Computed values

We ran PBE on Sc2InAlN4 (C2/m) (shear strain of +4.5% between the [100] and [010] directions) and found that its average nearest-neighbor distance is 2.143 Å, its minimum distance from Sc to its nearest neighbors is 2.155 Å and its maximum distance from Sc to its first-shell neighbors is 2.333 Å. When La3Sc2N5 (C2/m) (+1.5% (001) biaxial strain, out-of-plane dimension fixed) is calculated with PBEsol, the average nearest-neighbor distance is 2.343 Å, the minimum distance from Sc to its nearest neighbors is 2.187 Å and the maximum distance from Sc to its first-shell neighbors is 2.658 Å. When Ge4SSeTe2 (Pm) (+3.38% shear strain between [100] and [010]) is calculated with rev-vdW-DF2, the average nearest-neighbor distance is 2.622 Å, the minimum distance from Ge to its nearest neighbors is 2.418 Å and the maximum distance from Ge to its first-shell neighbors is 2.783 Å. When Na6ZnSn2 (C2/m) (-2.4% (010) biaxial strain, out-of-plane dimension fixed) is calculated with r2SCAN, the average nearest-neighbor distance is 2.922 Å, the minimum distance from Zn to its nearest neighbors is 2.541 Å and the maximum distance from Zn to its first-shell neighbors is 2.541 Å. When SrRu2HfO6 (R32) (with the lattice vectors of SrAl2HfO6) is calculated with PBEsol, the average nearest-neighbor distance is 1.958 Å and the mean distance d_avg of the 6 nearest atoms from the Ru site is 1.930 Å. When a sheet of PtTe2 (under an in-plane biaxial strain of +4%) is calculated with PBEsol, the average nearest-neighbor distance is 2.712 Å, the vertical distance between the top and bottom atoms is 2.592 Å, the minimum distance from Pt to its nearest neighbors is 2.712 Å and the maximum distance from Pt to its first-shell neighbors is 2.712 Å. When HfSiC2 (P63mc) (+1.6% biaxial strain in the (0001) plane, other dimensions held) is calculated with PBE, the average nearest-neighbor distance is 1.997 Å, the minimum distance from Si to its nearest neighbors is 1.912 Å and the maximum distance from Si to its first-shell neighbors is 2.031 Å. When NbW2Mo2 (Fmmm) (+2% uniaxial deformation along [100], cell otherwise fixed) is calculated with PBE, the average nearest-neighbor distance is 2.758 Å, the minimum distance from W to its nearest neighbors is 2.752 Å and the maximum distance from W to its first-shell neighbors is 3.255 Å. We ran PBE on ZrGeO4 (P2/c) (on the lattice of ZrSiO4) and found that its average nearest-neighbor distance is 1.868 Å and its mean distance d_avg of the 6 nearest atoms from the Ge site is 1.888 Å. We ran PBE on Hf2ZrTiN4 (Cm) (+1.6% (001) biaxial strain, out-of-plane dimension fixed) and found that its average nearest-neighbor distance is 2.234 Å, its minimum distance from Zr to its nearest neighbors is 2.246 Å and its maximum distance from Zr to its first-shell neighbors is 2.334 Å. When Li3Ag3Sn2 (Pmm2) (-4.5% (001) biaxial strain, out-of-plane dimension fixed) is calculated with PBE, the average nearest-neighbor distance is 2.790 Å, the minimum distance from Li to its nearest neighbors is 2.768 Å and the maximum distance from Li to its first-shell neighbors is 2.992 Å. When ordered Hf0.25Ti0.75O2 (Cmmm) (+2% uniaxial deformation along [100], cell otherwise fixed) is calculated with PBE, the average nearest-neighbor distance is 1.981 Å, the minimum distance from Ti to its nearest neighbors is 1.967 Å and the maximum distance from Ti to its first-shell neighbors is 2.048 Å.